1. α-cristobalite SiO2(101) at a hydroxyl coverage of 4.9 nm⁻² (one OH per silanol Si), reaction O-SiH2(NHtBu)* + H2O2 → O-SiH(NHtBu)(OH)* + H2O (oxidant's insertion; following O-H* + SiH2(NHtBu)2 → O-SiH2(NHtBu)* + tBuNH2; the grafted Si is bonded to one O of the surface), in-plane supercell area of 1.63 nm²: r²SCAN+rVV10 (remark: charges from the smooth valence density) QTAIM charge on the reacting Si atom at the transition state 2.94 e